First-principles data

| compound | symmetry | theory | onset of direct absorption at 1 per μm [eV] | calculated onset above band gap [eV] | onset of direct absorption at 10 per μm [eV] | direct absorption at 589 nm [per μm] | efficiency of an ideal solar cell 0.5 μm thick by direct absorption [%] |
|---|---|---|---|---|---|---|---|
| AgCo2GaF8 | C2/m, no. 12 | r2SCAN+U shifted to the HSE06 gap | 3.94 | 0.42 | 7.56 | 0.00 | 0.1 |